Simulation summary

compound	space group	theory	remark	result
CeB3C3	No. 223	DFT (PBE)	-	largest atomic moment 0.87 μB; magnetisation 0.20 T; size of the spin polarisation at Fermi level 100 %; lead of parallel spins over the best other order 42 meV per magnetic atom
Mn3ReO6	Pc	r2SCAN meta-GGA	-	density 6.94 g/cm³; energy above competing phases 104 meV/atom; cohesive energy 5.27 eV/atom
AlHSe	No. 5	r²SCAN+rVV10	-	net moment 0.00 μB/atom
Ba2MnRuO6	No. 166	r2SCAN meta-GGA	-	energy of formation -2.32 eV/atom
infinite-layer CaCuO2	-	r2SCAN meta-GGA	-	density 4.84 g/cm³; energy above competing phases 7 meV/atom; cohesive energy 4.92 eV/atom
EuCN2 (europium carbodiimide)	No. 140	r²SCAN+rVV10	-	largest atomic moment 6.77 μB; magnetisation 1.55 T; size of the spin polarisation at Fermi level 100 %; lead of parallel spins over the best other order 13 meV per magnetic atom
V2AlB6	No. 65	DFT (PBE)	-	volume 8.0 Å³/atom
K2VF6	No. 139	r2SCAN meta-GGA	the magnetic order is undecided	largest atomic moment 0.76 μB; magnetisation 0.09 T; lead of parallel spins over the best other order 0.0 meV per magnetic atom